Computed values

Ba3SrF8 [I4/mmm, No. 139] by r²SCAN → average partial charge on barium by Bader partitioning 1.71 e, average partial charge on strontium by Bader partitioning 1.73 e, average partial charge on fluorine by Bader partitioning -0.86 e
Ba2CuSb2 [C2/m, No. 12] by r2SCAN+rVV10 → barium 5d density of states at the Fermi energy per eV per barium atom 0.074, copper 3d density of states at the Fermi energy per eV per copper atom 0.009, antimony 5s density of states at the Fermi energy per eV per antimony atom 0.002, antimony 5p density of states at the Fermi energy per eV per antimony atom 0.042